## the reaction HCOOH* → COOH* + H* on Ru(0001) precovered with 0.6 cymene per nm², 1.59 nm² cell, cymene: p-cymene
r²SCAN+rVV10//rev-vdW-DF2 results
remark: the same calculation in rev-vdW-DF2 missed its lab check on clean surfaces' barriers; any barrier to entering the layer is left out
energy of the transition state relative to the gas-phase reactant: -0.84 eV

## dissociation of adsorbed H₂O₂ into adsorbed OOH and H on PF₃-precovered Ir(111) (2.9 PF₃ per nm²), 1.03 nm² cell
rev-vdW-DF2 results
remark: this method missed its lab check on clean surfaces' barriers; any barrier to entering the layer is left out; a reactant or product has no intact minimum; further bonds break past the saddle
energy of the transition state relative to the gas-phase reactant: -0.06 eV

## loss of one O atom from adsorbed MoO₂I₂ to the Mo(321) surface, leaving MoOI₂* and O*, at an iodine precoverage of 5.4 atoms per nm², 1.11 nm² cell
rev-vdW-DF2 results
remark: this method missed its lab check on clean surfaces' barriers; the barrier may be far too high, as the path may not begin at the reactant's lowest pose
energy of the transition state relative to the gas-phase reactant: -3.31 eV
energy of the transition state less that on the clean surface, both relative to the gas: 3.56 eV

## the reaction Ni(CH2CHCH2)(Cp)* → Ni(CH2CHCH2)* + (Cp)* on Ni/Si-terminated NiSi(111) precovered with 2.6 H per nm², 1.16 nm² cell
rev-vdW-DF2 results
remark: this method missed its lab check on clean surfaces' barriers; the barrier may be too high, as the path starts above the reactants' lowest state; the layer rearranges into a higher form than its reference, and a lower one may exist; DFT didn't follow the whole path
energy of the transition state relative to the gas-phase reactant: -0.65 eV

## the reaction Rh(Me-amd)(CO)2* → Rh(CO)2* + Me-amd* on Rh(111) precovered with 10.2 H per nm², 1.57 nm² cell, Me-amd: N,N'-dimethylacetamidinate
rev-vdW-DF2 results
remark: this method missed its lab check on clean surfaces' barriers; the barrier may be far too high, as the path may not begin at the reactant's lowest pose; DFT didn't follow the whole path
energy of the transition state relative to the gas-phase reactant: -2.93 eV
energy of the transition state less that on the clean surface, both relative to the gas: 0.36 eV

## splitting of surface-bound SiH₃CH₃ into surface-bound SiH₂CH₃ and one hydrogen adatom on the Si termination of C54-TiSi₂(111) precovered with CH₃CH(CH₃)O at an areal density of 4.4 nm⁻², 1.36 nm² cell
rev-vdW-DF2 results
remark: this method missed its lab check on clean surfaces' barriers; the layer has a lower arrangement that the search missed; the saddle has no imaginary mode on a rigid slab; the surface itself rearranges; counts from the reactant's rearranged layer; the top may be too high, as its layer is in a higher form than the reactant's; the search may have missed a lower arrangement of the layer; a reactant or product has no intact minimum
energy of the transition state relative to the gas-phase reactant: 1.05 eV

## reaction Al(C₂H₅)₃* → Al(C₂H₅)₂* + C₂H₅* on Al/Rh-terminated RhAl(110) precovered with 3.0 PF₃ per nm², 1.01 nm² cell
r²SCAN+rVV10//rev-vdW-DF2 results
remark: the same calculation in rev-vdW-DF2 missed its lab check on clean surfaces' barriers; the layer rearranges into a higher form than its reference, and a lower one may exist
energy of the transition state relative to the gas-phase reactant: -1.10 eV
energy of the transition state less that on the clean surface, both relative to the gas: 0.74 eV